gaseous V(C11H16N)2 (C11H16N has SMILES CN1CCC(c2ccc[cH-]2)CC1), from the crystal with space group P-1, 2 formula units per primitive cell | r2SCAN on an unrelaxed geometry taken from a crystal | energy of the S = 1/2 state relative to the S = 3/2 state: 65 kJ mol⁻¹